Simulation summary

Crystal; Space group; System; Functional; Remark; Magnetic moment [μB per atom]
Ta3NbCo8; Imm2; -; GGA-PBEsol; -; 0.06
CoPd2; Immm; -; AM05; -; 0.89
Co3PtNi2; P3m1; -; r²SCAN; -; 1.23
CoPt3; Pm-3m; (111) surface, 11.1 Å film; r²SCAN; doubtful; 0.77